vacuum-separated ZrO2 (001) slab containing 6 cation planes and constructed from the tetragonal structure (space group P42/nmc), 1 adsorbed NH3 per face per 26 Å² surface unit cell, indices based on a 3.6 × 3.6 × 5.2 Å unit cell; r²SCAN+rVV10 (remark: not checked against measurements; the film left that phase as it relaxed, and what it became depends on the search); excess normal force per unit width per face along the 5.08 Å cell edge (positive in tension): -0.15 N/m; surface excess stress per side of the slab, at right angles to the 5.08 Å cell axis (negative if compressive): -0.88 N/m; unsigned excess shear stress τ per film face along the cell's 5.08 Å side: 1.86 N/m